First-principles data

1. two-atom system of uncharged Se and Cd in free space, energies in the center-of-mass system, classical scattering by the repulsive branch of the lowest state identified: scalar-relativistic ωB97M-V (remark: not checked against measurements) σ_MT(E = 100 eV) 4.58 Å², σ_MT(E = 300 eV) 2.97 Å², σ_MT(E = 1000 eV) 1.67 Å², σ_MT(E = 3000 eV) 0.870 Å²
2. two-atom system of uncharged He and Hf in free space, energies in the center-of-mass system, classical scattering by the repulsive branch of the lowest state identified: scalar-relativistic Hartree-Fock (remark: not checked against measurements) σ_MT(E = 100 eV) 1.75 Å², σ_MT(E = 300 eV) 0.892 Å², σ_MT(E = 1000 eV) 0.380 Å², σ_MT(E = 3000 eV) 0.154 Å²
3. two-atom system of uncharged Se and Tl in free space, energies in the center-of-mass system, classical scattering by the repulsive branch of the lowest state identified: scalar-relativistic CCSD(T) (remark: not checked against measurements) σ_MT(E = 100 eV) 5.06 Å², σ_MT(E = 300 eV) 3.30 Å², σ_MT(E = 1000 eV) 1.89 Å², σ_MT(E = 3000 eV) 1.04 Å²
4. two-atom system of uncharged P and Ir in free space, energies in the center-of-mass system, classical scattering by the repulsive branch of the lowest state identified: scalar-relativistic r²SCAN (remark: not checked against measurements) σ_MT(E = 100 eV) 3.90 Å², σ_MT(E = 300 eV) 2.50 Å², σ_MT(E = 1000 eV) 1.33 Å², σ_MT(E = 3000 eV) 0.681 Å²
5. two-atom system of uncharged Ar and Cr in free space, energies in the center-of-mass system, classical scattering by the repulsive branch of the lowest state identified: scalar-relativistic ωB97M-V (remark: not checked against measurements) σ_MT(E = 100 eV) 3.31 Å², σ_MT(E = 300 eV) 1.89 Å², σ_MT(E = 1000 eV) 0.943 Å², σ_MT(E = 3000 eV) 0.436 Å²
6. two-atom system of uncharged Fe and Kr in free space, energies in the center-of-mass system, classical scattering by the repulsive branch of the lowest state identified: scalar-relativistic PBE0 (remark: not checked against measurements) σ_MT(E = 100 eV) 3.85 Å², σ_MT(E = 300 eV) 2.38 Å², σ_MT(E = 1000 eV) 1.29 Å², σ_MT(E = 3000 eV) 0.649 Å²
7. two-atom system of uncharged Ti and Zr in free space, energies in the center-of-mass system, classical scattering by the repulsive branch of the lowest state identified: scalar-relativistic LDA (remark: not checked against measurements) σ_MT(E = 100 eV) 3.79 Å², σ_MT(E = 300 eV) 2.41 Å², σ_MT(E = 1000 eV) 1.30 Å², σ_MT(E = 3000 eV) 0.644 Å²
8. two-atom system of uncharged Sb and W in free space, energies in the center-of-mass system, classical scattering by the repulsive branch of the lowest state identified: scalar-relativistic MP2 (remark: not checked against measurements) σ_MT(E = 100 eV) 5.64 Å²
9. two-atom system of uncharged Li and Kr in free space, energies in the center-of-mass system, classical scattering by the repulsive branch of the lowest state identified: scalar-relativistic MP2 (remark: not checked against measurements) σ_MT(E = 100 eV) 2.06 Å², σ_MT(E = 300 eV) 0.991 Å², σ_MT(E = 1000 eV) 0.395 Å², σ_MT(E = 3000 eV) 0.143 Å²
10. an isolated pair of neutral P and Cr atoms, lowest electronic state found, classical scattering by the repulsive part of the potential, by centre-of-mass energy: scalar-relativistic MP2 (remark: not checked against measurements; less sure, as one determinant describes the pair poorly) σ_MT(E = 100 eV) 3.02 Å², σ_MT(E = 300 eV) 1.82 Å², σ_MT(E = 1000 eV) 0.865 Å², σ_MT(E = 3000 eV) 0.388 Å²
11. isolated neutral As–As atom pair, energies in the center-of-mass system, classical scattering by the repulsive branch of the lowest state identified: scalar-relativistic PBE0 (remark: not checked against measurements) σ_MT(E = 100 eV) 3.92 Å², σ_MT(E = 300 eV) 2.44 Å², σ_MT(E = 1000 eV) 1.37 Å², σ_MT(E = 3000 eV) 0.709 Å²
12. two-atom system of uncharged F and Tc in free space, energies in the center-of-mass system, classical scattering by the repulsive branch of the lowest state identified: scalar-relativistic MP2 (remark: not checked against measurements) σ_MT(E = 100 eV) 2.65 Å², σ_MT(E = 300 eV) 1.63 Å², σ_MT(E = 1000 eV) 0.855 Å²